First-principles data

[HISS] Hf4AlP (space group I422), (100) surface, 16.3 Å film: electronic density of states near the Fermi level (within about 0.2 eV) = 0.312 states/eV per atom
[GGA-PBEsol] PdGaAl (space group I4mm), Zn-on-Ga substitution (Zn_Ga), 1 in 9: energy of substitution = -0.17 eV
[TASK] HgGeSe (space group Pmn2_1), (110) surface plane, 16.6 Å film: E_vac − E_VBM = 4.62 eV
[HSE] GaB3N3P (space group P3m1), (11-20) surface plane, 4.3 Å film: E_vac − E_VBM = 5.50 eV
[r²SCAN] CaCu3S3 (space group R-3), neutral native S interstitial (S_i), 28-atom cell: electronic density of states near the Fermi level (within about 0.4 eV) = 0.544 states/eV per atom
[rev-vdW-DF2] Ti8N4O (space group P-4m2), neutral vacancy on the Ti sublattice (V_Ti) (next to 1 N and 2 O), 26-atom cell, from the pure elements (remark: doubtful: it includes the strain energy of another functional's geometry): defect formation enthalpy ΔHf = 2.62 eV
[rev-vdW-DF2] SnSSe (space group P63mc), sheet, 1 layer (remark: doubtful): E_vac − E_VBM = 6.49 eV
[HSE] Sn7Ge6Si3 (space group P3m1), neutral Sn vacancy (site 6 of 7), 48-atom cell: electronic density of states near the Fermi level (within about 0.4 eV) = 0.139 states/eV per atom
[MS1] Zr2N (space group I4_1/amd), (001) surface plane, 9.5 Å film: work function φ = 3.18 eV
[GGA-PBEsol] PdCuSn4 (space group Fmmm), Ag-on-Cu substitution (Ag_Cu), 1 in 4: a-axis length = 9.337 Å, lattice parameter b = 9.349 Å, unit-cell parameter c = 11.63 Å, average distance from the dopant site to its 10 nearest neighbors = 2.962 Å, ΔV_atom/V_atom = 1.526 %
[HSE] TiSnPt2Se8, Fe substituting for Pt (site 1 of 2) in a sheet, 1 in 6: calculated widest gap in the density of states around EF = 0.842 eV, calculated HOMO-LUMO gap = 0.842 eV, total spin moment ms of the cell = 2 μ_B, maximum local spin moment = 2.618 μ_B
[HSE] YSc6GaN8 (space group Pmm2), As-on-N substitution (As_N) (site 4 of 8), 1 in 16: energy of substitution = 4.64 eV
[GGA-PBEsol] Sc8ZrN6 (space group R-3), O-on-N substitution (O_N), 5.56% O (remark: doubtful: the average over energy may be far from the value at the Fermi level itself, and can even change the other way): electronic density of states near the Fermi level (within about 0.4 eV) = 0.371 states/eV per atom
[r2SCAN+SOC] HfTaPt2Si2 (space group Pmn2_1): cell volume per atom = 15.4 A^3/atom
[MS-B86bl] Ti2MoAl (space group P4/mmm), neutral vacancy on the Mo sublattice (V_Mo), 32-atom cell: electronic density of states near the Fermi level (within about 0.4 eV) = 0.754 states/eV per atom
[HLE16] Y2SiMoO8 (space group C2), neutral vacancy on the Y sublattice (V_Y) (site 2 of 2), 24-atom cell: total spin moment ms of the cell = 3.001 μ_B, maximum local spin moment = 0.717 μ_B
[PBEsol0] LaSF (space group P4/nmm), Se-on-S substitution (Se_S), 1 in 8: calculated widest gap in the density of states around EF = 2.852 eV, calculated HOMO-LUMO gap = 2.852 eV [experiment: undoped LaSF (tetragonal, PbFCl type, P4/nmm): optical gap 3.0 eV (diffuse reflectance)]
[LDA (VWN)] PdCu5 (space group Cmmm): electronic density of states near the Fermi level (within about 0.4 eV) = 0.313 states/eV per atom
[optB88-vdW] BaAu2Ga2 (space group P4/nmm), Al-on-Ga substitution (Al_Ga) (4-fold site), 1 in 16 (remark: doubtful: it includes the strain energy of another functional's geometry): energy of substitution = -0.15 eV
[HISS] C15 LaRh2 (space group Fd-3m), Ni substituting for Rh, 1 in 16 (remark: doubtful: the average over energy may be far from the value at the Fermi level itself, and can even change the other way): electronic density of states near the Fermi level (within about 0.4 eV) = 0.376 states/eV per atom
[r2SCAN+D3(BJ)-ATM+SOC] Ti2W2C3 (space group R3m), neutral vacancy on the C sublattice (V_C) (next to 6 W), 28-atom cell, from the pure elements: defect formation enthalpy ΔHf = -0.87 eV
[rVV10] HfSn2Pt2S10 (space group P3m1), neutral Cu interstitial, 45-atom cell (remark: doubtful): total spin moment ms of the cell = 0.292 μ_B, maximum local spin moment = 0.025 μ_B
[HSE] MgNiO2 (space group Pmmm), Cu substituting for Ni, 1 in 8: calculated HOMO-LUMO gap = 2.463 eV, total spin moment ms of the cell = 1 μ_B, maximum local spin moment = 1.689 μ_B
[PBEsol+D3(BJ)] LiAlO2 (space group I4_1/amd), (110) surface plane, 9.6 Å film (remark: doubtful: it includes the strain energy of another functional's geometry): surface energy per unit area = 2.95 J/m^2